Simulation summary

formula; space group; case; method; result
orthorhombic NbPO5; Pnma; -; GGA-PBEsol; longest distance from P to its first shell of neighbours 1.542 Å
monoclinic ordered GaP0.5As0.5; Cm; +1.2% biaxial strain in the (010) plane; GGA-PBEsol; "longest distance from P to its first shell of neighbours 2.400 Å; strain normal to the (010) plane -0.578 %"
TaNbP2; Imm2; +0.8% biaxial strain in the (001) plane; GGA-PBE; "longest distance from P to its first shell of neighbours 2.556 Å; strain normal to the (001) plane -0.693 %"
monoclinic In4PAs2Sb; Pm; -1.5% biaxial strain in the (001) plane; GGA-PBEsol; "longest distance from P to its first shell of neighbours 2.591 Å; strain normal to the (001) plane 0.963 %"
orthorhombic GaB5N3P3; Amm2; at 1 GPa; PBE+D3(BJ); "longest distance from P to its first shell of neighbours 1.985 Å; change in volume -3.265 %"
orthorhombic ordered CrP0.5As0.5; Pmn21; +1% uniaxial strain along [010]; GGA-PBE; "longest distance from P to its first shell of neighbours 2.788 Å; mean transverse strain -0.232 %"
orthorhombic GaB3N3P; Pmm2; at 8 GPa; rev-vdW-DF2; "longest distance from P to its first shell of neighbours 1.875 Å; change in volume -14.06 %"
orthorhombic MnCoP; Pnma; -2.25% biaxial strain in the (001) plane; GGA-PBE; "longest distance from P to its first shell of neighbours 2.489 Å; strain normal to the (001) plane 1.663 %"
monoclinic Ga3Al2P4As; Cm; +3% uniaxial strain along [001]; GGA-PBEsol; "longest distance from P to its first shell of neighbours 2.414 Å; mean transverse strain -0.553 %"
LiYAgP2; Pmmm; -1% uniaxial strain along [010]; GGA-PBEsol; "longest distance from P to its first shell of neighbours 2.222 Å; mean transverse strain 0.349 %"
orthorhombic InAlPAs; Pmm2; +1.2% biaxial strain in the (001) plane; GGA-PBE; "longest distance from P to its first shell of neighbours 2.588 Å; strain normal to the (001) plane -1.241 %"
orthorhombic TaReMo2P4; Pmm2; -2% biaxial strain in the (001) plane; GGA-PBE; "longest distance from P to its first shell of neighbours 2.511 Å; strain normal to the (001) plane 1.871 %"
orthorhombic CuGaPCl; I212121; -0.5% biaxial strain in the (001) plane; GGA-PBE; "longest distance from P to its first shell of neighbours 2.302 Å; strain normal to the (001) plane 0.258 %"
orthorhombic AgInPBr; I212121; -; GGA-PBEsol; longest distance from P to its first shell of neighbours 2.470 Å
monoclinic ordered Ga0.6Al0.4P; Cm; -1% uniaxial strain along [100]; DFT-LDA; "longest distance from P to its first shell of neighbours 2.350 Å; mean transverse strain 0.218 %"
β-Li3PO4; -; +1.5% biaxial strain in the (100) plane; GGA-PBE; "longest distance from P to its first shell of neighbours 1.564 Å; strain normal to the (100) plane -1.035 %"
orthorhombic Au2PbP2; Cmcm; -; GGA-PBE; longest distance from P to its first shell of neighbours 2.372 Å
monoclinic ordered InP0.5As0.5; Cm; +1% uniaxial strain along [100]; GGA-PBE; "longest distance from P to its first shell of neighbours 2.618 Å; mean transverse strain -0.260 %"
monoclinic In2GaAl2P5; Cm; -2% biaxial strain in the (010) plane; GGA-PBE; "longest distance from P to its first shell of neighbours 2.544 Å; strain normal to the (010) plane 1.334 %"
monoclinic Ga2AlP3; Cc; +1.5% uniaxial strain along [001]; GGA-PBEsol; "longest distance from P to its first shell of neighbours 2.377 Å; mean transverse strain -0.354 %"
monoclinic GaAl3PAs3; Cm; -0.8% uniaxial strain along [010]; GGA-PBE; "longest distance from P to its first shell of neighbours 2.411 Å; mean transverse strain 0.189 %"
orthorhombic Na4TiP2O9; Cmme; +1% uniaxial strain along [001]; GGA-PBEsol; "longest distance from P to its first shell of neighbours 1.577 Å; mean transverse strain -0.225 %"
orthorhombic ZrP2; Pnma; -0.5% uniaxial strain along [010]; GGA-PBEsol; "longest distance from P to its first shell of neighbours 2.790 Å; mean transverse strain 0.119 %"
orthorhombic InAl2PAs2; Imm2; -1.2% biaxial strain in the (010) plane; GGA-PBE; "longest distance from P to its first shell of neighbours 2.554 Å; strain normal to the (010) plane 0.772 %"
orthorhombic ordered In0.4Al0.6P; Imm2; +2% biaxial strain in the (100) plane; GGA-PBEsol; "longest distance from P to its first shell of neighbours 2.575 Å; strain normal to the (100) plane -1.252 %"
BaFe2P2I2; Immm; -; GGA-PBEsol; longest distance from P to its first shell of neighbours 2.091 Å
orthorhombic CoWP; Pnma; -0.5% biaxial strain in the (001) plane; GGA-PBE; "longest distance from P to its first shell of neighbours 2.617 Å; strain normal to the (001) plane 0.416 %"
orthorhombic In2GaP3; Imm2; -0.75% uniaxial strain along [100]; DFT-LDA; "longest distance from P to its first shell of neighbours 2.525 Å; mean transverse strain 0.196 %"
monoclinic Ga6Al2NP7; Pm; -1.6% biaxial strain in the (100) plane; GGA-PBE; "longest distance from P to its first shell of neighbours 2.412 Å; strain normal to the (100) plane 0.980 %"
orthorhombic InGa3P3Sb; Pmm2; -1.2% uniaxial strain along [100]; GGA-PBE; "longest distance from P to its first shell of neighbours 2.582 Å; mean transverse strain 0.264 %"
monoclinic KInP2S7; C2; -1.5% biaxial strain in the (010) plane; r²SCAN; "longest distance from P to its first shell of neighbours 2.141 Å; strain normal to the (010) plane 0.884 %"
Sr2Zr2P3Cl3; Amm2; -; GGA-PBE; longest distance from P to its first shell of neighbours 2.569 Å